Calculated properties

Crystal & Symmetry & System & Theory & Remark & Result \\
\hline
reaction Ga(OH)$_2$(g) → Ga(OH)(g) + OH(g) & - & - & PBE0-D3(BJ)//ωB97X-D3(BJ) & not checked against measurements & bond dissociation energy (BDE) at 0 K 2.13 eV \\
amorphous Ga-Zn-O with Ga:Zn = 2:1 & - & Zn atom (bonded to 4 O; 3.45 Å from the defect) at an O vacancy holding one H (charge -1; as H on metal; the missing O was bonded to 3 Ga; nearest metals Ga at 1.4 Å, Ga at 1.6 Å, Ga at 2.2 Å, Ga at 3.4 Å and Zn at 3.4 Å) & r2SCAN & such values missed their lab check; a learned potential made the glass; metals trap two of the electrons, and in HSE06 such forms are almost never as stable as charge +1 & QCC C_Q for Zn-67 -19.2 MHz; η (EFG) 0.88 \\
tetragonal Cu$_2$MgLa$_2$ & P4/mbm, #127 & at the r2SCAN equilibrium geometry & LAK + Boltzmann transport with a constant relaxation time & the same calculation in r2SCAN missed its lab check on Hall coefficients for a constant mean free path & ordinary low-field Hall coefficient R$_H$ for B ∥ a at 295 K (negative for electrons) -4.11 ×10⁻¹⁰ m³/C; initial slope dρ_H/dB of the ordinary Hall resistivity at 295 K for B ∥ c (negative if electron-like) -2.98 ×10⁻¹⁰ m³/C; ordinary ⟨R$_H$⟩ (295 K, B → 0, orientation average) -3.73 ×10⁻¹⁰ m³/C \\
gaseous WS3 & - & name: tungsten trisulfide & PBE0-D3(BJ)//ωB97X-D3(BJ) & not checked against measurements; lacks the spin-orbit correction & first VDE of the corresponding monoanion 4.19 eV \\
amorphous InGaZnO4 of low density (5.24 g/cm³) & - & In atom (bonded to 5 O; 3.16 Å from the defect) at an O vacancy holding one H (charge +1; as H on metal; the missing O was bonded to 1 In, 1 Ga and 1 Zn; nearest metals Zn at 1.9 Å, In at 2.2 Å, Zn at 2.7 Å, Ga at 2.9 Å and In at 3.2 Å) & LAK on r²SCAN geometries & such values missed their lab check, which had only other elements; a learned potential made the glass & C_Q (e²qQ/h) of ¹¹⁵In 160 MHz \\
H-terminated Ge(001)-(2×1) except at the reaction site & - & reaction AsH2C(CH3)3(g) → AsHC(CH3)3* + H* (dissociative adsorption) at the two atoms of one dimer (bare Ge and bare Ge), surface supercell of 2.56 nm² & HSE06-D3(BJ)//r²SCAN+rVV10 & not checked against measurements & adsorption energy before reaction (negative if bound) -1.41 eV; E(product) − E(separated reactants) -2.23 eV \\
amorphous Al2O3 on amorphous InGa3Zn2O8 & - & O atom (bonded to 4 Al at 1.87 to 2.25 Å; 2.5 Å into the amorphous Al2O3 from the interface) in a stack & HSE06 & one small model of the interface & ground-state intrinsic atomic orbital charge q$_{IAO}$ of O -0.86 e \\
hexagonal SiC (carborundum) & P6$_3$mc, #186 & lattice Si atom given an initial recoil energy, polytype 4H, site: one of the inequivalent positions, coordination: 4 C, cell: 192 atoms at 0 K, recoil: ≈3° off a bond axis and toward that neighbor, angle to closest bond direction: 3°, angle to c: 109°, impact parameter: 0.1 Å to C lying 1.9 Å ahead, recoil energy: 22.6 eV, one run & r²SCAN molecular dynamics & - & E$_{pot}$(t = 413.35 fs) − E$_{pot}$(perfect crystal) 9.77 eV \\
reaction Ti(N(CH3)2)(Cp)* → Ti(Cp)* + N(CH3)2* on N/Ti-terminated TiN(100) & - & - & harmonic transition-state theory on r²SCAN+rVV10//rev-vdW-DF2 & the same calculation in rev-vdW-DF2 missed its lab check on barriers; the saddle has no imaginary mode on a rigid slab & decadic logarithm of the forward rate coefficient in s⁻¹ at 200 °C -5.0; decadic logarithm of the forward rate coefficient in s⁻¹ at 300 °C -1.8; decadic logarithm of the forward rate coefficient in s⁻¹ at 400 °C 0.5; 300 °C reverse rate constant per site at unit coverages, log10(k/s⁻¹) 9.3 \\
Si (elemental silicon) & - & substitutional oxygen, q = -1, S = 1/2, O displaced into an interstitial-vacancy-like configuration, defect density 1e20 cm⁻³, without electron-phonon scattering & r²SCAN + T-matrix and Boltzmann transport & this method missed its lab check on dopants that give free carriers; leaves out scattering by the defect's spin or reorientation & mean phonon relaxation rate due to defect scattering at 1 THz 0.38 ns⁻¹; mean phonon relaxation rate due to defect scattering at 1.5 THz 2.5 ns⁻¹; mean phonon relaxation rate due to defect scattering at 2 THz 12 ns⁻¹; mean phonon relaxation rate due to defect scattering at 3 THz 240 ns⁻¹; mean phonon relaxation rate due to defect scattering at 4 THz 160 ns⁻¹; mean phonon relaxation rate due to defect scattering at 6 THz 150 ns⁻¹ \\
trigonal In$_3$Pd$_2$ & P-3m1, #164 & at the r2SCAN equilibrium geometry & HSE06 & - & a-axis ρ₀λ figure of merit in the constant-mean-free-path approximation 13.0 ×10⁻¹⁶ Ω m²; ρ₀λ product along c (constant mean free path approximation) 19.0 ×10⁻¹⁶ Ω m²; ρλ product (constant mean free path, from the direction-averaged conductivity) 14.5 ×10⁻¹⁶ Ω m² \\
alpha-quartz germanium(IV) oxide & - & hydrogen in an interstitial position, global-minimum configuration found for each charge state & DD-r²SCAN & not checked against measurements & lowest eigenvalue of the elastic dipole tensor in charge state +1, with the Fermi level at the VBM (positive for lattice expansion) -1.8 eV; intermediate principal value of the force dipole tensor (elastic dipole, positive for dilation of the crystal) in the +1 charge state, E$_F$ at the valence band top 0.2 eV; most positive principal value of the elastic dipole tensor for charge state +1, Fermi level pinned at the VBM (positive for an expansive defect) 1.6 eV \\
β-Si$_3$N$_4$(0001) slab terminated by 6.0 NH$_2$ and 6.0 NH per square nanometer of surface & - & surface N atom (bonded to 2 H and Si, and to Ti of the adsorbate; level with the adsorbate-free surface's top heavy atom) beside intact adsorbed TiF4, areal coverage of 0.67 per square nanometer & PBEsol ΔSCF on r²SCAN+rVV10 geometries & its lab check passed, but had no case like this & N 1s core ionization energy (relative to the vacuum level of the surface with no adsorbate, calibrated using one experimental peak) 403.16 eV; N 1s binding energy shift relative to the substrate peak 2.60 eV \\
amorphous In-Ga-Zn oxide (In:Ga:Zn = 5:1:6) & - & Zn atom (bonded to 4 O; 3.69 Å from the defect) at interstitial H (charge +1; as a hydroxyl; nearest metals Zn at 2.6 Å, Ga at 2.7 Å, Zn at 2.8 Å, Zn at 2.8 Å and In at 2.9 Å) & r2SCAN & not checked against measurements; a learned potential made the glass; without the cell's charged background, about 0.2 eV higher per unit of positive charge; with the core hole its sign may differ & Zn 1s BE shift (initial state only) vs. mean Zn BE of the defect-free film 0.09 eV; initial-state zinc 1s core-electron binding energy minus that of the same atom without the defect -0.02 eV \\
an isolated pair of neutral N and Pb atoms & - & lowest electronic state found, head-on collision, by centre-of-mass energy & scalar-relativistic LDA & not checked against measurements & apsis of the collision at 300 eV 0.699 Å; apsis of the collision at 1000 eV 0.4863 Å; apsis of the collision at 3000 eV 0.3248 Å \\
manganese–bismuth neutral-atom pair in isolation & - & lowest-lying state found, unrestricted orbitals & scalar-relativistic CCSD(T) & unlike r2SCAN's & difference between the numbers of majority- and minority-spin electrons at 0.7 Å 0.00; difference between the numbers of majority- and minority-spin electrons at 1.8 Å 2 \\